Calculated properties

In4Te2SeS (R3m), +0.75% biaxial strain in the (0001) plane
functional: HSE06+D3
V/N: 32.4 Å3/atom